When WMo2VC4 (tungsten molybdenum vanadium carbide) [Pmm2, #25] is calculated with HSE12s, the N(E) within ~0.2 eV of EF is 0.363 states/eV per atom.

We ran r²SCAN on RhGe2 (rhodium germanide) [Fm-3m, #225] and found that its N(E) within ~0.2 eV of EF is 0.374 states/eV per atom and its ⟨vF⟩ is 7.845 10⁵ m/s.

We ran r²SCAN on Hf2Ta2C3N [Pmmm, #47] and found that its N(E) within ~0.2 eV of EF is 0.212 states/eV per atom.

When intermetallic TaNbCo3Cu [R3m, #160] ((0001)-plane biaxial strain: -1.5%) is calculated with LDA (VWN), the N(E) within ~0.2 eV of EF is 1.262 states/eV per atom.

When intermetallic AuSn2In [I-4m2, #119] (lattice fixed to that of AuAg2In) is calculated with LAK, the N(E) within ~0.2 eV of EF is 0.332 states/eV per atom.

We ran AM05 on intermetallic MoGa3 [Pm-3m, #221] and found that its N(E) within ~0.2 eV of EF is 0.806 states/eV per atom, its ⟨vF⟩ is 4.064 10⁵ m/s, its spin polarisation of the electronic states near the Fermi level is 4.85 % and its maximum local spin moment is 0.768 μB.

When intermetallic Cu2In [Fd-3m, #227] is calculated with WC (remark: doubtful: the average over energy may be far from the value at the Fermi level itself, and can even change the other way), the N(E) within ~0.2 eV of EF is 0.240 states/eV per atom.

When Cd2OTe [I-42d, #122] is calculated with LDA, the N(E) within ~0.2 eV of EF is 0.123 states/eV per atom.

We ran GGA-PBEsol on intermetallic ZrPtPdZn [Imm2, #44] (lattice fixed to that of ZrPtNiZn) and found that its N(E) within ~0.2 eV of EF is 0.565 states/eV per atom and its ⟨vF⟩ is 4.730 10⁵ m/s.

We ran GGA-PBEsol on intermetallic LaCu2Al3 [P6/mmm, #191] and found that its N(E) within ~0.2 eV of EF is 0.313 states/eV per atom, its arithmetic mean of the Voigt and Reuss shear moduli is 59.97 GPa, its isotropic Young's modulus in the Voigt–Reuss–Hill (VRH) scheme is 149.7 GPa, its second-order elastic constant C11 is 160.4 GPa, its second-order elastic constant C12 is 62.36 GPa and its second-order elastic constant C13 is 66.56 GPa.

When intermetallic Au2Al [P6_3/mmc, #194] is calculated with MS-B86bl, the N(E) within ~0.2 eV of EF is 0.284 states/eV per atom.

When intermetallic YAuSn [P6_3mc, #186] is calculated with LDA, the N(E) within ~0.2 eV of EF is 0.191 states/eV per atom.

We ran optB88-vdW on TaN2F4 [P-1, #2] (+3% strain applied along the [001] axis) and found that its N(E) within ~0.2 eV of EF is 0.693 states/eV per atom.

When HfRhNiCu [Pmmm] (-0.8% biaxial strain in the (001) plane) is calculated with GGA-PBEsol, the N(E) within ~0.2 eV of EF is 0.299 states/eV per atom, the ⟨vF⟩ is 2.831 10⁵ m/s, the E_strain is 1.717 meV atom⁻¹ and the ⟨σ∥⟩ (tension positive) is -2.599 GPa.

We ran GGA-PBEsol on WTi2VC4 (tungsten titanium vanadium carbide) [Pmm2, #25] (lattice fixed to that of WMo2VC4) and found that its N(E) within ~0.2 eV of EF is 0.926 states/eV per atom.

We ran r²SCAN-L on SbSO [I4/mmm, #139] and found that its N(E) within ~0.2 eV of EF is 0.078 states/eV per atom.